Simulation summary

- native copper oxide modeled as Cu2O(100) with 5.6 bridging OH nm⁻², tricarbonyl(trimethylenemethane)ruthenium adsorbed, 1.43 nm² periodic slab model: transition-state theory on HSE06-D3(BJ)//r2SCAN+rVV10 (remark: not checked against measurements) Arrhenius parameter Ea of molecular desorption at 250 °C 0.70 eV, log10 k_des (k_des in s⁻¹) for desorption of the intact molecule at 150 °C 8.6, log10 k_des (k_des in s⁻¹) for desorption of the intact molecule at 250 °C 10.2, log10 k_des (k_des in s⁻¹) for desorption of the intact molecule at 350 °C 11.3, log10 k_des (k_des in s⁻¹) for desorption of the intact molecule at 450 °C 12.0